* F_O defect in a-In-Ga-O (In/Ga = 1/2), relative to half a molecule each of F2 and O2, electron chemical potential at the CBM, O site originally bonded to Ga at 1.87, 1.88 and 2.04 Å: r²SCAN (remark: a learned potential made the glass; not checked against measurements; one site in one model) defect formation energy, q = +1 -0.41 eV, defect formation energy, q = -1 1.32 eV
* TMS-functionalized SiO2(101) (α-cristobalite, 2.4 OTMS and 2.4 OH per nm²), band of the Si-O stretch of OH bonded to Si (mixed with the motion of the slab's own bonds; 4 modes per cell), in-plane cell area of 1.6 nm²: r2SCAN+rVV10 (remark: such values missed their lab check in r2SCAN+rVV10; one of several forms of this termination) lowest harmonic normal-mode frequency within the band 955 cm-1, harmonic frequency ω of the band's highest-frequency mode 964 cm-1
* vacant Ta site in amorphous Ta50C25N25, site-averaged: PBEsol on r2SCAN geometries (remark: not checked against measurements; a learned potential made the glass; sites were chosen for an easy hop of the host's atom) activation barrier for an adjacent Ta atom to fill the vacancy 1.33 eV
* zirconium nickel silicide ZrNi2Si2 (space group I4/mmm), r2SCAN-relaxed structure: r2SCAN + Boltzmann transport with a constant mean free path (remark: this method missed its lab check) ordinary low-field Hall coefficient RH for B ∥ a at 295 K (negative for electrons) 0.996 ×10⁻¹⁰ m³/C, initial slope dρ_H/dB of the ordinary Hall resistivity at 295 K for B ∥ c (negative if electron-like) 0.179 ×10⁻¹⁰ m³/C, orientation-averaged normal Hall coefficient at 295 K (low field, negative for n-type conduction) 0.724 ×10⁻¹⁰ m³/C
* reaction Rh(hfac)(CO)2* + O* → Rh(CO)2* + CF3C(O)2CHC(CF3)O* on Rh(111), hfac: hexafluoroacetylacetonate: optB88-vdW//rev-vdW-DF2 (remark: the same calculation in rev-vdW-DF2 missed its lab check; the saddle is only one stage's, and another may be higher; DFT didn't follow the whole path) reaction barrier referenced to the separately adsorbed reactants 1.33 eV
* amorphous InGaZnO4 (cooled at 270 K/ps), O atom (bonded to 1 In, 1 Ga and 2 Zn at 1.90 to 2.18 Å), defect-free, quenched sample 4: LAK on r2SCAN geometries (remark: such values missed their lab check; a learned potential made the glass) ¹⁷O quadrupolar coupling constant C_Q -3.28 MHz
* free-standing α-Al2O3(11-20) slab (corundum, R-3c) with 6 cation layers, Miller indices refer to a 4.8 × 4.8 × 13.0 Å cell, 1 O per 36 Å² cell on each surface replaced by 2 F each: r2SCAN+rVV10 (remark: not checked against measurements) avg. cation Bader charge, cation layer no. 1 from surface, avg. of both faces 2.52 e, avg. cation Bader charge, cation layer no. 2 from surface, avg. of both faces 2.52 e, avg. cation Bader charge, cation layer no. 3 from surface, avg. of both faces 2.52 e
* gas-phase dissociative ionization e⁻ + AlMe(NH3) → Al(NH3) + CH3⁺ + 2 e⁻: CCSD(T)//ωB97X-D3(BJ) (remark: not checked against measurements; a structure keeps a stray imaginary mode) thermodynamic threshold energy at 0 K 12.78 eV
* OH-terminated wz-CoO(0001), 5.7 bridge-bonded OH per nm², a model for cobalt's native oxide, reaction O-H* + HfCl4 → O-HfCl3* + HCl at a full inhibitor layer of aniline (bound by aniline + OH* → C6H6N* + H2O; 3.6 per nm²), less one molecule per cell,, 1.40 nm² supercell, gas pressure 10 Pa: transition-state theory on HSE06-D3(BJ)//r2SCAN+rVV10 (remark: not checked against measurements; from a constrained structure, not a true saddle; the true top may be higher; with estimated vibrations) base-10 logarithm of the per-site net rate in s⁻¹ at 150 °C, assuming no competing reactions -0.3, base-10 logarithm of the per-site net rate in s⁻¹ at 250 °C, assuming no competing reactions 2.2, base-10 logarithm of the per-site net rate in s⁻¹ at 350 °C, assuming no competing reactions 3.7
* bulk LaF3 crystal (space group P-3c1), etch reaction LaF3(s) + 2 iPrOH(g) → LaF(OiPr)2(g) + 2 HF(g): HSE06-D3(BJ)//r2SCAN+rVV10 (remark: only r2SCAN+rVV10 has a lab check's verdict) overall reaction energy per removed atom 5.57 eV
* the gas-phase reaction cyclo[C(CH2CH3)(SiCl3)CHCHCHCH] → cyclo[C(SiCl3)CHCHCHCH] + C2H5: ωB97M(2)//PBE0-D3(BJ) ΔrH(298 K) 304.5 kJ mol⁻¹
* amorphous In-Ga oxide (In:Ga = 3:1), O atom (bonded to 4 In at 2.16 to 2.28 Å), defect-free, quenched sample 2: r²SCAN (remark: such values missed their lab check; a learned potential made the glass) ¹⁷O quadrupolar coupling constant C_Q 1.51 MHz, EFG tensor asymmetry 0.89